DFT results

HSE06 gives rhombohedral KSbSeTe (space group R3m, #160) a cell volume per atom of 32.3 A^3/atom.

SG4 gives rhombohedral CdHg3Zn3Te7 (space group R3m, #160) (+2.4% biaxial strain in the (0001) plane) a strain-induced change in total energy of 8.232 meV atom⁻¹ and an average in-plane stress (tensile positive) of 1.754 GPa.

rev-vdW-DF2 predicts that Ta2SiSeTe (space group P3m1) has a formation energy of -0.40 eV/atom.

HSE06 predicts that monoclinic ordered ZnS0.25Se0.75 (space group Pc, #7) has a density ρ of 4.933 g/cm3, a mean nearest-neighbor separation of 2.409 angstrom, a lattice constant a of 6.523 angstrom, a cell length b of 7.954 angstrom, a c-axis lattice parameter of 6.884 angstrom and an interaxial angle β in the conventional cell of 90.01 degrees.

r²SCAN gives trigonal Sn2BO3Br (space group P321, #150) an incompressibility of 38 GPa.

r²SCAN predicts that a free-standing 2D crystal of ordered Hf0.8Zr0.2Se2 (+0.75% biaxial strain in its plane) has an ionization energy of 6.02 eV.

r²SCAN gives tetragonal BeCaO2 (space group I-42d, #122) (+1% biaxial strain in the (001) plane) a median of the optical transition energies of 10.07 eV, a strain-induced change in total energy of 1.568 meV atom⁻¹ and an average in-plane stress (tensile positive) of 2.652 GPa.

LDA gives Ru2RhAl (space group P4/mmm) (remark: without LO-TO splitting) a highest-frequency Γ mode without LO–TO splitting of 313 cm-1.